Computed values

clean α-Al₂O₃(0001) surface, surface Al atom (bonded to 3 O, and to N of the adsorbate; 0.4 Å above the adsorbate-free surface's top heavy atom) beside intact adsorbed NH, adsorbate coverage of 0.73 per nm² by HSE06 ΔSCF on r²SCAN+rVV10 geometries (remark: its calibration, in a metal, may not carry over) => Al 2p3/2 binding energy (referenced to the vacuum level of the adsorbate-free surface, calibrated to one measured line) 78.61 eV
bare AlN(10-10), Al atom (in C4H10Al; bonded to 2 C, and to 2 N of the surface) of reacted AlEt3 (split into C4H10Al (on Al and N) and C2H5 (on Al)), coverage 1.08 per nm² by PBEsol ΔSCF on r²SCAN+rVV10 geometries (remark: its lab check passed, but had no case like this; its calibration, in a metal, may not carry over; other products may be lower) => Al 2p3/2 binding energy (referenced to the vacuum level of the adsorbate-free surface, calibrated to one measured line) 78.36 eV
Al(111) (clean surface), surface Al atom (bonded to 9 Al, and to Cu of the adsorbate; 0.1 Å below the adsorbate-free surface's top heavy atom; one of 3 alike) beside the adsorbed product of the step Cu(acac)2 → Cu(acac)* + acac*, adsorbate coverage of 0.91 per nm² by RPBE ΔSCF on r²SCAN+rVV10 geometries (remark: its lab check passed, but had no case like this; the product may have lower forms) => EB(Al 2p3/2) (EF = 0, calibrated to one experimental line) 72.48 eV, Al 2p3/2 relative binding energy (substrate line set to zero) -0.17 eV